Within r²SCAN, the vacancy–Be complex (VN–BeAl) in w-AlN (N↑ − N↓ equivalent to 0 μB at q = +2 and 1 μB at q = +1) (remark: such values missed their lab check) is found to have a FWHM at 0 K of the luminescence from electron capture by a centre of charge +2 of 0.54 eV.
A substitutional Au impurity at the As site (AuAs) in alpha-As2Se3 (4e site, 3-fold Se coordination, ⟨d⟩ = 2.43 Å) was studied in r2SCAN+rVV10 with HSE06 band edges (remark: a charge may not be stable), where its upper limit of the stable charge-state range equals 2 e.